{"formula": "Ba₂BiNbO₆", "sg": "P4/mmm", "xc": "DFT-PBE", "DOS near EF (about ±0.2 eV) [states/eV per atom]": 0.124}
{"formula": "Zr3WN4", "sg": "P-6m2", "xc": "LAK", "DOS near EF (about ±0.2 eV) [states/eV per atom]": 0.318}
{"formula": "B1 NZr", "xc": "PW91+SOC", "DOS near EF (about ±0.2 eV) [states/eV per atom]": 0.336, "average electron speed at the Fermi level [10⁵ m/s]": 10.04}
{"formula": "rock salt CNb", "sg": "Fm3̄m", "xc": "DFT-PBEsol", "DOS near EF (about ±0.2 eV) [states/eV per atom]": 0.362, "average electron speed at the Fermi level [10⁵ m/s]": 8.189, "Drude ħω_p (rms average over x, y and z) [eV]": 7.581, "orientationally averaged ρλ figure of merit [10⁻¹⁶ Ω m²]": 7.068}
{"formula": "MoReS₃Se", "sg": "P3m1", "case": "6 GPa", "xc": "r2SCAN+rVV10", "DOS near EF (about ±0.2 eV) [states/eV per atom]": 0.503}
{"formula": "Rh", "case": "12 GPa", "xc": "DFT-r2SCAN", "DOS near EF (about ±0.2 eV) [states/eV per atom]": 1.129, "average electron speed at the Fermi level [10⁵ m/s]": 6.887}
{"formula": "AgFeSi₂", "sg": "Pmn2₁", "case": "6 GPa", "xc": "DFT-PBEsol", "DOS near EF (about ±0.2 eV) [states/eV per atom]": 0.258, "spin polarization near EF [%]": 41.54, "maximum site-projected spin moment [μB]": 1.039}
{"formula": "NbW2S5Se", "case": "sheet, +3% uniaxial strain along a shortest lattice vector, other dimensions held", "xc": "DFT-PBEsol", "DOS near EF (about ±0.2 eV) [states/eV per atom]": 0.318}
{"formula": "Al₆Cu₂Ru", "sg": "I4/mmm", "case": "4.5 GPa", "xc": "vdW-DF-cx", "DOS near EF (about ±0.2 eV) [states/eV per atom]": 0.422}
{"formula": "B₄Fe₂Ta", "sg": "Immm", "xc": "DFT-PBE", "DOS near EF (about ±0.2 eV) [states/eV per atom]": 0.507, "spin polarization near EF [%]": -56.70, "maximum site-projected spin moment [μB]": 1.090}
{"formula": "delta-NTa", "xc": "PBE+SOC", "DOS near EF (about ±0.2 eV) [states/eV per atom]": 0.407}
{"formula": "Co₂Cu₂Ni", "sg": "Imm2", "case": "(010) biaxial strain, ε∥ = +1%, ε⊥ = 0", "xc": "DFT-PBEsol", "DOS near EF (about ±0.2 eV) [states/eV per atom]": 1.101, "spin polarization near EF [%]": -69.25, "maximum site-projected spin moment [μB]": 1.645, "mean in-plane stress σ∥ (positive = tensile) [GPa]": 4.210}